Simulation summary

Q: What does SevenNet-l3i5 (machine-learned potential) give for MgAg2SnSe4 (space group P-42m)?
A: The elastic constant C44 is 15.92 GPa, the Poisson's ratio (Hill average) is 0.371, the longitudinal speed of sound in a polycrystal is 3.507 km/s, the transverse speed of sound in a polycrystal is 1.588 km/s and the elastic Debye temperature is 174.8 K.

Task: estimate the rigid-ion Morse (force field) result for LiScSn2O6 (space group R3).
Answer: elastic constant C44 95.67 GPa, Poisson's ratio (Hill average) 0.260, longitudinal speed of sound in a polycrystal 7.175 km/s, transverse speed of sound in a polycrystal 4.087 km/s and elastic Debye temperature 598.8 K

Q: What does PET-OMAD-S (machine-learned potential) give for Ga4AlSb5 (space group I-4)?
A: The elastic constant C44 is 35.68 GPa, the Poisson's ratio (Hill average) is 0.266, the Vickers hardness (empirical estimate) is 4.077 GPa, the longitudinal speed of sound in a polycrystal is 3.993 km/s, the transverse speed of sound in a polycrystal is 2.256 km/s and the elastic Debye temperature is 244.2 K.

Task: estimate the PET-MAD-S 1.6 (machine-learned potential) result for CaCu2Si (space group R-3m).
Answer: elastic constant C44 22.62 GPa, Poisson's ratio (Hill average) 0.257, longitudinal speed of sound in a polycrystal 5.430 km/s, transverse speed of sound in a polycrystal 3.107 km/s and elastic Debye temperature 393.1 K